Calculated properties

Compound	Space group	System	Theory	Remark	Result
orthorhombic VNbO4(0 1 0) slab	Pbcn, no. 60	11.5 Å film	GGA-PBEsol	doubtful: this method may have relaxed the cell to another structure than the given one	work function 4.5 eV
orthorhombic Al2InSb3	Cmc21, no. 36	-	PET-OMAD-S+D3(BJ) (machine-learned potential)	-	V/N 30 Å^3/atom
trigonal Nb4MoCN4	P3m1, no. 156	-	rev-vdW-DF2	-	D(E) averaged from about 0.4 eV below to about 0.4 eV above EF 0.193 states/eV per atom
tetragonal BaSr4Zn(1 0 1) slab	P4/mmm, no. 123	11.6 Å film	GGA-PBEsol	-	work function 2.5 eV
tetragonal MgY3Ag4	P4/mmm, no. 123	neutral silver vacancy, 32-atom cell, from the pure elements	rev-vdW-DF2	doubtful: it includes the strain energy of another functional's geometry	energy of formation 1.3 eV
IrAsTe	-	slab model of the (010) surface, about 12 Å thick	optB88-vdW	-	E_vac − E_VBM 5.2 eV
Mn2FePt2Ni7	Cmmm	neutral Fe-on-Pt antisite, 24-atom cell	r²SCAN	-	D(E) averaged from about 0.4 eV below to about 0.4 eV above EF 0.518 states/eV per atom; spin polarisation near the Fermi level -34.80 %; M_tot per cell 35.36 Bohr magnetons; largest local magnetic moment (spin contribution) 3.810 Bohr magnetons
monoclinic Sc3AsTe(1 0 0) slab	P21/m, no. 11	12.8 Å film	LDA	-	D(E) averaged from about 0.2 eV below to about 0.2 eV above EF 1.070 states/eV per atom